DFT results

At the r2SCAN, for one domain at 0 K level, orthorhombic Bi1 Ga1 O3 (space group #26) shows a magnitude of the longitudinal piezoelectric coefficient d_33 along c of 22.8 pC/N. According to r2SCAN, tetragonal As1 C1 Mg1 Pa1 (space group #129) has a formation energy of -0.68 eV/atom. According to HSE06, MgZn2NF3 (space group P4/mmm) has a computed electronic band gap of 3.45 eV. At the r2SCAN, from the optical spectrum level, tetragonal In5 Ni1 Pd4 (space group #123) shows a ħω_p (Drude) of 7.41 eV.